r²SCAN ΔSCF run on C (space group Fd-3m), Be on C's site next to Sn on C's site, charge 0, atom: Be with 6 C at 1.66 to 1.89 Å and 1 Sn at 2.06 Å, part of the defect (remark: such values missed their lab check, which had only other elements; one k-point can split like atoms by about 0.3 eV; functionals differ on Be's initial-state shifts) finished: initial-state part of the Be 1s shift (relative to Be on C's site at charge -2) = 7.12 eV, final-state (screening) part of the Be 1s shift (relative to Be on C's site at charge -2) = 0.01 eV
HISS run on wurtzite AlN, nitrogen vacancy neighboring calcium at the aluminum position (VN–CaAl), M_tot = 0 μ_B at q = +2, M_tot = 1 μ_B at q = +1 (remark: this method missed its lab check) finished: transition level above valence band (+2/+1) = 1.92 eV, transition level below conduction band (+2/+1) = 4.70 eV
DFT (r2SCAN) run on a-SiO2, 2.1 –OSiMe3 + 2.1 –OH per nm², recoil ejection of OH from the surface, 1.45 nm² cell, 0 K, initial velocity along the outward normal given to the whole OH unit, which is anchored by 1 O-Si bond and whose O sits 4.09 Å below the top atom (remark: not checked against measurements; a learned potential made the glass) finished: frozen-atom removal energy (to take neutral OH far away with every atom frozen) = 6.06 eV
HSE06 on r²SCAN geometries run on In-Ga-Zn oxide (amorphous, 2:3:1 metal atomic ratio), O atom (bonded to 2 In and 1 Ga; 3.02 Å from the defect) at interstitial H (charge -1; as H on metal; nearest metals Ga at 1.9 Å, In at 1.9 Å, Ga at 3.0 Å, Ga at 3.2 Å and Ga at 3.3 Å) (remark: such values missed their lab check; a learned potential made the glass; usually not the lowest form at this charge) finished: quadrupole coupling C_Q of ¹⁷O = 5.65 MHz
DFT (r2SCAN) run on interstitial H near the Al2O3/Si(001) interface, 0.8 Å deep in a-Al2O3 beyond interface no. 2 (lower Si(001) face), attached to 1 O at charge state +1, to 1 Si at charge state -1 (remark: one site in one model; the defect moves or rebonds away from this site; its depth differs with its charge; the same calculation in HSE06 missed its lab check) finished: effective correlation energy U (charge 0) = -1.95 eV
DFT-PBEsol run on amorphous InGaZnO4 with 6.9 OH per nm², band of the Al-O stretch of O bonded to Al, In and Zn (mixed with the Zn-O stretch of O bonded to Al, In and Zn; the higher in wavenumber of 2 such; one mode per cell) at the reacting site after the step O-H* + O-AlCl2* → (O)2AlCl* + HCl (earlier: AlCl3 monomer binds at O-H and loses Cl as HCl), 1.2 nm² cell (remark: one small patch, and a learned potential made the glass; other bonds also changed, which the equation doesn't show; the product may have lower forms) finished: mean length of the stretching bonds = 1.807 Å
HSE06-D3(BJ)//r²SCAN+rVV10 run on Ge(110), with one H on each top Ge atom, etch step (*Ge)(*GeH)2Ge• + CH3F(g) → (*Ge)(*GeH)2GeF + CH3(g) (the dangling bond taking F from CH3F), 1.36 nm² cell (remark: this method missed its lab check on barriers; semilocal DFT tends to lower or remove radicals' barriers) finished: activation barrier (from the adsorbed state) = 1.21 eV, transition-state energy (relative to the separated reactants) = 1.04 eV, reverse barrier (from the adsorbed products) = 1.09 eV, overall barrier (largest rise from any state to a later one, desorption included) = 1.21 eV
DFT (r2SCAN) run on HfN (space group Fm-3m), Ir on N's site finished: Bader charge of Ir = -2.10 e, magnetic moment of Ir = 0 μB, relaxation volume = 17.6 Å³, shortest Ir-Hf distance = 2.45 Å
harmonic transition-state theory on optB88-vdW//rev-vdW-DF2 run on dissociation of adsorbed CH3CH2OH into adsorbed CH3CHOH and H on PF3-precovered Ir(111) (2.9 PF3 per nm²), lateral cell area: 1.03 nm² (remark: the same calculation in rev-vdW-DF2 missed its lab check on clean surfaces' barriers; any barrier to entering the layer is left out) finished: log10 of the reaction probability per collision from the gas (300 °C, if the layer doesn't block it) = -1.4
r²SCAN on r²SCAN+rVV10 geometries run on clean Ta(110), C atom (in C5H5; bonded to H and 2 C, and to 2 Ta of the surface; one of 4 alike) of the adsorbed product of the step RuCp2 → Ru(C5H5)* + C5H5*, coverage 0.81 × 10¹⁴ cm⁻² (remark: the product may have lower forms) finished: Bader charge of C (ground state) = -0.41 e, Bader charge of C (with the core hole, counting its charge) = -1.18 e, adsorbate's gain of Bader electrons with the core hole (which overstates the charge transfer) = 0.80, range of the initial-state C 1s shifts over the like atoms (highest less lowest) = 0.27 eV
PBEsol ΔSCF on r²SCAN+rVV10 geometries run on bare bixbyite In2O3(111), surface O atom (bonded to In, and to Ta of the adsorbate; 1.0 Å above the adsorbate-free surface's top heavy atom) beside reacted TaCl5 (split into Cl4Ta (on In and O) and Cl (on In)), coverage 0.56 per nm² (remark: its lab check passed, but had no case like this; other products may be lower) finished: core-level O 1s binding energy (from the vacuum level of the adsorbate-free surface, calibrated to one measured line) = 535.70 eV, core-level O 1s binding-energy shift (relative to the substrate's own line) = 0.59 eV
r²SCAN on HSE06 geometries run on C-type Y2O3, yttrium vacancy neighboring zirconium at the yttrium position (VY–ZrY), charge -1, spin 1/2, on the Y site with 6 O at a mean 2.28 Å and the Y site with 6 O at a mean 2.28 Å, about C1 symmetry, nucleus: Zr with 6 O at 1.98 to 2.28 Å, part of the defect, 5.71 Å from the atom with the most spin (remark: this charge is never the stable one; the isotropic part is numerically unsure by about 3 MHz; the isotropic part lacks core polarization; in a test radical the isotropic part was over 25% off the all-electron value) finished: isotropic ⁹¹Zr hyperfine coupling a = -0.52 MHz
DD-r²SCAN run on sphalerite (ZnS), sulfur-on-zinc antisite (SZn), lowest-energy configuration for each charge state (remark: not checked against measurements) finished: relaxation volume (charge -1, Fermi level at the valence band top) = 11.3 Å³, relaxation volume (charge -1, Fermi level at the conduction band bottom) = 1.4 Å³, slope of the formation energy with tensile biaxial strain in the (001) plane (charge -1, Fermi level at the valence band top, minimum over orientations) = -57 meV/%, slope of the formation energy with tensile biaxial strain in the (001) plane (charge -1, Fermi level at the valence band top, maximum over orientations) = -39 meV/%, slope of the formation energy with tensile strain under uniaxial stress along [110] (charge -1, Fermi level at the valence band top, minimum over orientations) = -53 meV/%, slope of the formation energy with tensile strain under uniaxial stress along [110] (charge -1, Fermi level at the valence band top, maximum over orientations) = -6 meV/%
B2GP-PLYP-D3(BJ)//ωB97X-D3(BJ) run on gas-phase dissociative electron attachment e⁻ + Y(NH2)(NEtMe)2 → Y(NEtMe)2⁻ + NH2 (remark: not checked against measurements) finished: thermochemical threshold energy at 0 K = 3.49 eV
DFT (r2SCAN) run on zinc-blende GaSb, antimony-on-gallium antisite (SbGa), charge +2, atom: Sb with 4 Sb at 2.85 Å, part of the defect finished: Bader charge of Sb (ground state) = 0.03 e, change in the Bader charge of Sb (from the perfect crystal) = 0.34 e
r²SCAN on r²SCAN+rVV10 geometries run on substrate-free Hf0.5Zr0.5O2 film with a thickness of 6 cation layers, cut parallel to the (001) plane of the polar Pca21 crystal, polarization parallel to c, Hf and Zr on alternate planes, 1×2 cell, 2 × (OH⁻ added at the polarization's positive face, H⁺ added at its negative face), 1 Ba substituting Hf and 1 O vacancy per 53 Å² cell, dopants in the outermost cation layer at the polarization's positive face (remark: the same calculation in r2SCAN+rVV10 missed its lab check; includes a lasting rearrangement of the host; includes a rearrangement of a face with the dopants in the middle) finished: segregation energy from the film's middle (negative if favorable) = -2.276 eV per Ba